DFT results

Crystal  Symmetry  Case  Method  Remark  Result
acid hydrolysis of the Zr–N bond by aqueous H3O⁺ in the ZrF3-NHZr(OH)3 cluster model of an oxidized zirconium nitride surface  -  with 3 extra water molecules treated explicitly, 1 mol L⁻¹ etchant, via hydrolysis  ωB97M-V/C-PCM//B3LYP-D4  this method missed its lab check; the metal has fewer neighbors than in many solids, so may react far more easily than its film; the metal may hold too few waters; ωB97M-V's barriers on metals are below measured ones; forms with a further bridge, which can be much lower, were left out  Gibbs energy barrier at 25 °C (largest rise from the reactants or any minimum reached first) 55.7 kJ/mol; log10 of the Eyring rate per bond in s⁻¹ (25 °C, 1 mol/L of etchant) 3.0
aqueous cleavage of the Si-O bond of Si(OPO(OH)2)(OSiH3)2-OSiH3 (a cluster model of SiO2) by F⁻  -  1 M etchant, 3 more waters treated explicitly, associative channel  ωB97M-V/SMD//B3LYP-D4  this method missed its lab check; the change with temperature is unreliable  Gibbs energy barrier at 80 °C (largest rise from the reactants or any minimum reached first) 24.6 kJ/mol; log10 of the Eyring rate per bond in s⁻¹ (80 °C, 1 mol/L of etchant) 9.2
amorphous In-Ga-Zn oxide (In:Ga:Zn = 1:3:6)  -  Zn atom (bonded to 4 O; 3.14 Å from the defect) at an O vacancy (charge +2; the missing O was bonded to 2 Ga and 2 Zn; nearest metals Zn at 2.4 Å, Ga at 2.4 Å, Zn at 2.5 Å, Ga at 3.0 Å and Zn at 3.1 Å)  r²SCAN  such values missed their lab check; a learned potential made the glass  quadrupole coupling C_Q of ⁶⁷Zn -23.9 MHz; field-gradient asymmetry η 0.68
(10-10)-oriented β-Si3N4 with surface concentrations of 4.5 × 10¹⁴ NH2/cm² and 4.5 × 10¹⁴ NH/cm²  -  surface N atom (bonded to 2 H and Si, and to Hf of the adsorbate; donating an H bond to Cl, donating an H bond to N; level with the adsorbate-free surface's top heavy atom; one of 2 alike) beside intact adsorbed HfCl4, at a coverage of 0.76/nm²  HSE06 ΔSCF on r2SCAN+rVV10 geometries  its lab check passed, but had no case like this  core-level N 1s binding energy (from the vacuum level of the adsorbate-free surface, calibrated to one measured line) 402.78 eV; core-level N 1s binding-energy shift (relative to the substrate's own line) 1.37 eV
amorphous-phase InGaZnO4  -  In atom (bonded to 4 O and 1 H; to 5 O without the defect; 2.26 Å from the defect) at an O vacancy holding one H (charge -1; as H on metal; the missing O was bonded to 2 In, 1 Ga and 1 Zn; nearest metals Zn at 1.6 Å, Ga at 2.2 Å, In at 2.4 Å, Ga at 3.1 Å and In at 3.3 Å)  LAK on r2SCAN geometries  such values missed their lab check, which had only other elements; a learned potential made the glass; metals trap two of the electrons, and in HSE06 such forms are almost never as stable as charge +1  quadrupole coupling C_Q of ¹¹⁵In 201 MHz
H2 adsorbed on Rh(111) precovered with 9.9 CO per nm²  -  1.01 nm² cell  RPBE//rev-vdW-DF2  the same calculation in rev-vdW-DF2 missed its lab check on clean surfaces; it may split as it lands  change in adsorption energy from the clean surface (positive if weaker) 0.54 eV
one H atom on free-standing monolayer h-BN with a divacancy  -  in its as-landed position  RPBE-D3(0) on r2SCAN+rVV10 geometries  -  net spin moment 1 μB
CC(O)O/Mo(110)  -  -  rev-vdW-DF2  -  shortest bond from adsorbate C to surface Mo 2.07 Å; shortest bond from adsorbate O to surface Mo 2.16 Å; C-C bond length within the adsorbate 1.43 Å; longest C-O bond length within the adsorbate 1.35 Å
hexagonal LaZn5  P6/mmm  r2SCAN-optimized geometry  LAK + Boltzmann transport with a constant mean free path  the same calculation in r2SCAN missed its lab check  apparent carrier density from the size of the mean Hall coefficient at 295 K 1.87 ×10²² cm⁻³; Hall mobility at 295 K per nm of mean free path 1.88 cm²/(V s)
amorphous HfO2 on monolayer MoS2  -  O atom (bonded to 2 Hf at 1.99 to 2.02 Å with an angle of 153°; 1.7 Å from the defect's centre; 2.4 Å into the amorphous HfO2 from the interface) at an O vacancy (charge +2; 2.1 Å into the amorphous HfO2 from the interface) in a stack  PBEsol ΔSCF on HSE06+D3(BJ) geometries  atoms' shifts narrowly missed their lab check; one small model of the interface  final-state (screening) part of the O 1s shift (relative to the mean line inside the amorphous HfO2 without the defect) -0.17 eV
gaseous ZrCp(NMe2)  -  name: (cyclopentadienyl)(dimethylamido)zirconium  B2GP-PLYP-D3(BJ)//ωB97X-D3(BJ)  not checked against measurements  vertical ionization energy 5.49 eV; adiabatic ionization energy (the cation is rearranged) 5.16 eV; vertical electron affinity 0.10 eV
gas-phase reaction AsH2(NEtMe) → AsH2(NHMe) + C2H4  -  -  CCSD(T)//PBE0-D3(BJ)  not checked against measurements  reaction enthalpy at 298 K 75.7 kJ/mol
Si-terminated CrB-type ScSi(110) with a flat, clean surface  -  cut with its top layer 0.60 Å above the next (Si) layer, primitive surface cell  PBEsol + Boltzmann transport  the same calculation in r2SCAN missed its lab check on pure metals  diffuseness 1 - p of electron scattering (share of drift momentum lost, 0 if specular) 0.627; added resistivity times thickness per surface of a thick film (averaged over current directions) 16.44 μΩ cm nm; added resistivity times thickness per surface of a thick film (current along [001]) 1.52 μΩ cm nm; added resistivity times thickness per surface of a thick film (current along [1-10]) 31.39 μΩ cm nm; diffuseness 1 - p of electron scattering (share of drift momentum lost, 0 if specular) (before relaxation) 0.629; added resistivity times thickness per surface of a thick film (if it were fully diffuse) 26.21 μΩ cm nm
the aqueous half-reaction [Ru(C2H4NO2)(H2O)4]²⁺ + e⁻ ⇌ [Ru(C2H4NO2)(H2O)4]⁺  -  ligand, in any protonation state: glycinate  PBE0-D3(BJ)/SMD//B3LYP-D4 with no outer waters and a literature proton hydration energy  the same calculation in ωB97M-V/SMD missed its lab check; the method's mean absolute error on like measurements is 0.38 V  standard reduction potential vs SHE 0.21 V
isolated neutral Na–Mn atom pair  -  lowest-energy state found, with respect to the isolated atoms  scalar-relativistic CCSD(T)  not checked against measurements  interaction energy (0.15 Å apart) 9540.8 eV; interaction energy (0.2 Å apart) 5430.1 eV; interaction energy (0.25 Å apart) 3405.4 eV; interaction energy (0.3 Å apart) 2306.1 eV; interaction energy (0.35 Å apart) 1597.9 eV; interaction energy (0.4 Å apart) 1101.9 eV
N2H4/Ru(0001)  -  -  optB88-vdW//rev-vdW-DF2  the same calculation in rev-vdW-DF2 missed its lab check  adsorption energy (negative if bound) -1.68 eV; formation energy (against NH3(g) and H2(g)) 0.21 eV
(2×1)-reconstructed Si(100) surface with one Si–OH and one Si–H per dimer, all Si–OH on the same side of the row  -  O atom (in a molecule with no bond to the surface; bonded to H and C; accepting an H bond from O, donating an H bond to O) of intact adsorbed MeOH, at a coverage of 0.85/nm²  r2SCAN ΔSCF on r2SCAN+rVV10 geometries  not checked against measurements  core-level O 1s binding-energy shift (relative to O bonded to H and C in gaseous MeOH) -1.74 eV; initial-state part of the O 1s shift (relative to O bonded to H and C in gaseous MeOH) 0.23 eV; final-state (screening) part of the O 1s shift (relative to O bonded to H and C in gaseous MeOH) -1.97 eV
α-cristobalite SiO2(101) with 4.9 single silanols per nm²  -  Si atom (in ClH2OSi; bonded to H, O and Cl, and to O of the surface) of the adsorbed product of the step O-SiHCl2* + H2O → O-SiHCl(OH)* + HCl (earlier: SiHCl3 binds at O-H and loses Cl as HCl), coverage 0.61 per nm²  r2SCAN ΔSCF on r2SCAN+rVV10 geometries  not checked against measurements; the product may have lower forms  core-level Si 2p3/2 binding-energy shift (relative to Si bonded to H and 3 Cl in gaseous SiHCl3) -1.05 eV; initial-state part of the Si 2p3/2 shift (relative to Si bonded to H and 3 Cl in gaseous SiHCl3) -0.81 eV; final-state (screening) part of the Si 2p3/2 shift (relative to Si bonded to H and 3 Cl in gaseous SiHCl3) -0.24 eV
the reaction CH3CH(CH3)O* → CH3C(CH3)O* + H* on Si-terminated C49-TiSi2(021) (axes a < c < b)  -  -  harmonic transition-state theory on r2SCAN+rVV10//rev-vdW-DF2  the same calculation in rev-vdW-DF2 missed its lab check on barriers  log10 of the forward rate constant in s⁻¹ (200 °C) -3.6; log10 of the forward rate constant in s⁻¹ (300 °C) -0.6; log10 of the forward rate constant in s⁻¹ (400 °C) 1.5
gas-phase dissociation CF3C≡CH⁻ → CF3⁻ + C2H  -  parent molecule: 3,3,3-trifluoropropyne  ωB97M-V//ωB97X-D3(BJ)  not checked against measurements; the ion is at best metastable  dissociation energy at 0 K 3.56 eV
O-deficient, Ba-doped monoclinic Hf0.5Zr0.5O2 (P21/c), 6.25% of cation sites holding Ba and 3.12% of O sites empty for charge neutrality  -  no applied stress, one SQS realization with cell contents Hf15Zr15Ba2O62  HSE  not checked against measurements  shortest edge of the pseudocubic cell 5.131 Å; middle edge of the pseudocubic cell 5.254 Å; longest edge of the pseudocubic cell 5.326 Å
(-301) twinning interface in monoclinic HfO2  -  -  r²SCAN  not checked against measurements; a lower structure may exist  work of separation 2.70 J/m²
W  Im-3m  free-standing 0.67 nm thick (110) film, 3 atomic layers, with 7 F atoms/nm² adsorbed in an ordered layer on the top face, 300 K, current along [1-1-1]  PBEsol on rescaled r2SCAN geometries  not checked against measurements  ballistic conductance per width (Fermi level shifted by -0.2 eV) 10.4 G₀/nm; ballistic conductance per width (Fermi level shifted by -0.1 eV) 9.12 G₀/nm; ballistic conductance per width (Fermi level shifted by +0.1 eV) 8.39 G₀/nm; ballistic conductance per width (Fermi level shifted by +0.2 eV) 9.32 G₀/nm
hydroxylated β-Ga2O3(010), with 5.8 terminal OH and 5.8 bridging OH per nm²  -  reaction O-GaMe2* + O → O-GaMe(CH2)* + OH (hydrogen abstraction by a radical; following O-H* + GaMe3 → O-GaMe2* + CH4; the grafted Ga is bonded to one O and one OH of the surface), 1.37 nm² cell  rev-vdW-DF2//r2SCAN+rVV10  not checked against measurements; a spin crossing wasn't calculated; its electronic state is in doubt  reverse barrier (from the adsorbed products) 0.66 eV; overall barrier (largest rise from any state to a later one, desorption included) 0.83 eV